Calculated properties

Compound & Symmetry & Functional & Energy loss at the strongest EEL peak by time-dependent density functional theory [eV] \\
\hline
CaIr2Si2 (calcium iridium silicide) & I4/mmm, #139 & time-dependent r²SCAN & 20.7 \\
HoNiO3 & Pnma & time-dependent r²SCAN & 37.5 \\
MnP-type ZrTe & - & time-dependent r²SCAN & 18.0 \\
β-USi2 & P6/mmm & time-dependent r²SCAN & 17.5 \\
Li2FeSiS4 & Pmn21, #31 & time-dependent r²SCAN & 18.9 \\
Eu2Ni2SiC & Immm, #71 & time-dependent r²SCAN & 15.0 \\
MnP-type RhSi & - & time-dependent r²SCAN & 22.6 \\
Lu2MgS4 (lutetium magnesium sulfide) & Fd-3m, #227 & time-dependent r²SCAN & 18.5 \\
Y4MnSe7 & Cm & time-dependent r²SCAN & 17.7 \\
YCu2Si2 & P4/nmm & time-dependent r²SCAN & 17.5 \\
ordered HfGe0.5Si1.5 & C2221, #20 & time-dependent r²SCAN & 19.1 \\
EuIr2Si2 (europium iridium silicide) & I4/mmm, #139 & time-dependent LDA & 20.2 \\
K2TcBr6 (potassium technetium bromide) & Fm-3m, #225 & time-dependent r²SCAN & 22.2 \\
Zr5Al3 & I4/mcm & time-dependent r²SCAN & 16.3 \\
Y2Ni3Si5 & Ibam & time-dependent r²SCAN & 18.6 \\
Fe-Mo-Al compound Fe2MoAl & Fm-3m, #225 & time-dependent r²SCAN & 21.8 \\
Ba3MoO6 (barium molybdenum oxide) & P21/c, #14 & time-dependent r²SCAN & 28.2 \\
Y2RuO6 (yttrium ruthenium oxide) & P21/c, #14 & time-dependent r²SCAN & 36.2 \\
Ca2PbGe2 & P4/mbm & time-dependent r²SCAN & 13.5 \\
MAB phase Mn2AlB2 & Cmmm, #65 & time-dependent LDA & 22.8 \\
Be2Si2AsP3 & C2 & time-dependent r²SCAN & 18.6 \\
CuNiS2 (copper nickel sulfide) & Cmc21, #36 & time-dependent r²SCAN & 21.7 \\
Np-Ir-Sn compound NpIrSn & Amm2, #38 & time-dependent r²SCAN & 16.4 \\
MnAl2O4 (manganese aluminum oxide) & Imma, #74 & time-dependent r²SCAN & 24.2 \\